In2SbP (P-4m2) by PBE+D3 => mixing energy relative to InP and InSb in the F-43m structure 47.36 meV atom⁻¹